Task: estimate the ωB97X-D3(BJ) result for gaseous Mo(CO)5(py)⁺ (doublet, cation of: pentacarbonyl(pyridine)molybdenum).
Answer: shortest Mo-C distance (center to ligand) 2.075 Å, longest Mo-C distance (center to ligand) 2.097 Å, Mo-N distance 2.233 Å, smallest C-Mo-C angle 85 degrees, largest C-Mo-C angle 179 degrees and smallest C-Mo-N angle 91 degrees